Simulation summary

DFT-PBEsol predicts that Si substituting for Ga (6-fold site) in Ca3Cu2Ga9 (space group Immm) (11.1% Si) has a D(E) averaged from about 0.4 eV below to about 0.4 eV above EF of 0.315 states/eV per atom.
DFT-r2SCAN predicts that CaIn₂SnBi₂(110) (space group Pmc2₁) (4.2 Å thin film) has an E_vac − E_CBM of 3.89 eV.
DFT-PBEsol gives S-site Sb (site 4 of 5) in Cd₂Zn₅S₅Se₂ (space group R3m) (site fraction 1/15) an energy of substitution of 2.98 eV.
rev-vdW-DF2 gives Pb₂ZnO₂Cl₂ (space group C2/m) an orientationally averaged effective hole mass (harmonic average) of 1.064 m_0.